First-principles data

When ScB3O6 (space group Ibam) is calculated with r2SCAN, the mass density is 3.24 g/cm3, the decomposition energy ΔEd (compound minus competing phases) is 65 meV atom⁻¹ and the cohesive energy of the solid is 6.78 eV atom⁻¹.

When beta-HfNBr (space group R-3m) is calculated with r²SCAN+rVV10, the mass density is 8.23 g/cm3, the decomposition energy ΔEd (compound minus competing phases) is -157 meV atom⁻¹ and the cohesive energy of the solid is 6.27 eV atom⁻¹.

When K₆Pb₂O₅ (space group #2) is calculated with r2SCAN, the mass density is 4.10 g/cm3, the decomposition energy ΔEd (compound minus competing phases) is -10 meV atom⁻¹ and the cohesive energy of the solid is 3.30 eV atom⁻¹.

We ran r2SCAN on YTi₂Ir₂ (space group #139) and found that its mass density is 9.85 g/cm3, its decomposition energy ΔEd (compound minus competing phases) is -34 meV atom⁻¹, its cohesive energy of the solid is 6.45 eV atom⁻¹ and its total DOS at the Fermi energy is 0.93 per eV per atom.

We ran r2SCAN on η-manganese(II) nitride and found that its mass density is 6.05 g/cm3, its decomposition energy ΔEd (compound minus competing phases) is -57 meV atom⁻¹, its cohesive energy of the solid is 4.44 eV atom⁻¹ and its total DOS at the Fermi energy is 0.28 per eV per atom.

When LuPdGa₂ (space group #63) is calculated with r²SCAN+rVV10, the mass density is 10.04 g/cm3, the decomposition energy ΔEd (compound minus competing phases) is -32 meV atom⁻¹, the cohesive energy of the solid is 4.61 eV atom⁻¹ and the total DOS at the Fermi energy is 0.34 per eV per atom.

We ran r²SCAN+rVV10 on BiCu₃Te₃ (space group #148) and found that its mass density is 7.56 g/cm3, its decomposition energy ΔEd (compound minus competing phases) is 88 meV atom⁻¹ and its cohesive energy of the solid is 3.26 eV atom⁻¹.

When CeNi₄Zn (space group #187) is calculated with r²SCAN+rVV10, the mass density is 8.83 g/cm3, the decomposition energy ΔEd (compound minus competing phases) is 59 meV atom⁻¹, the cohesive energy of the solid is 4.57 eV atom⁻¹ and the total DOS at the Fermi energy is 0.91 per eV per atom.